Task: estimate the HSE06 hybrid DFT result for Mg3Sn2O7 (Cmc21).
Answer: theoretical VBM–CBM gap 4.2 eV

Q: What does r2SCAN+rVV10 give for the (011) surface plane of BaGa2Se4 (Cccm)?
A: The ionization potential (IP) is 6.1 eV.

Q: What does r2SCAN meta-GGA give for the (001) surface of Nb3V5 (Cmmm)?
A: The r2SCAN-calculated oxygen adsorption energy ΔE_O is -2.144 eV.

Task: estimate the r2SCAN meta-GGA result for pyrochlore Tm2Sn2O7.
Answer: crystallographic density Dx 8.36 g cm⁻³ and E_hull (compound itself excluded from the hull) -32 meV atom⁻¹

Q: What does r2SCAN meta-GGA give for the (120) surface plane of Sr24CrHf5O36 (P-3)?
A: The surface energy σ is 0.9 J/m2.

Task: estimate the r2SCAN, from the Fermi surface result for Ta4CN (C2/m).
Answer: mean intraband plasma frequency 5.53 eV

Q: What does r2SCAN meta-GGA give for cubic double perovskite Ba2CaOsO6?
A: The compression modulus is 125 GPa.

Task: estimate the r2SCAN+rVV10 result for HgCd3Te4 (P-4m2).
Answer: particle elongation (Gibbs–Wulff construction) 1, degree of flatness of the equilibrium particle shape 1.5, largest {hkl} Wulff area fraction 37 %, weighted surface energy of the Wulff shape 0.31 J/m2, formation energy of a 5 nm nanoparticle -0.333 eV/atom and Wulff crystal sphericity 0.88